Simulation summary

According to r²SCAN+D4, AgTe2Se (space group I4/mmm) (remark: doubtful: the cell and its end members may not have kept one structure) has an energy of mixing from AgTe3 and AgSe3 in the Im-3m structure of -28.10 meV/atom.